## gaseous PdF(acac)⁺, doublet, cation of: (acetylacetonato)fluoropalladium
ωB97X-D3(BJ) results
Hirshfeld charge on the Pd atom: 0.82 e
Hirshfeld charge on the F atom: -0.35 e
Hirshfeld charge on the acetylacetonato ligand: 0.53 e
Hirshfeld spin population on the Pd atom: 0.03
Hirshfeld spin population on the F atom: 0.00
Hirshfeld spin population on the acetylacetonato ligand: 0.97